compound; system; functional; remark; q(EF = E_VBM), a-Si₃N₄ [e]; stable charge state with the Fermi level at the conduction band minimum of a-Si₃N₄ [e]
N vacancy near the interface of SiO2 on Si3N4 (model 2); a-Si₃N₄ side, 4.9 Å from interface 2, site with 3 Si nearest neighbors; HISS; "one site in one model; shallow levels aren't counted; its rebonding leaves an atom further out short of a bond"; 3; -3